First-principles data

[B3LYP-D4/C-PCM with 12 explicit outer waters] aqueous [MoO2(PO4)(OH)(H2O)]²⁻ ion, octahedral, singlet, ligand bound by 2 phosphoryl O; ligand, in any protonation state: phosphate: mean coordination bond length ⟨Mo–O(phosphoryl)⟩ = 2.096 angstrom, Mo–oxo bond length (avg.) = 1.713 angstrom, average Mo–O distance to the hydroxo ligands = 1.893 angstrom, mean bond length ⟨Mo–O_w⟩ = 2.609 angstrom, count of donated hydrogen bonds to outer-sphere water = 2, number of hydrogen bonds donated to the solute by outer-shell water molecules = 10
[B3LYP-D4/C-PCM with 12 explicit outer waters] [MoO2(H2PO4)(OH)(H2O)2]⁰(aq), octahedral, singlet, ligand bound by 1 phosphoryl O, protonated at phosphoryl O ×2; ligand, in any protonation state: phosphate: mean coordination bond length ⟨Mo–O(phosphoryl)⟩ = 2.025 angstrom, Mo–oxo bond length (avg.) = 1.703 angstrom, average Mo–O distance to the hydroxo ligands = 1.885 angstrom, mean bond length ⟨Mo–O_w⟩ = 2.337 angstrom, count of donated hydrogen bonds to outer-sphere water = 5, number of hydrogen bonds donated to the solute by outer-shell water molecules = 6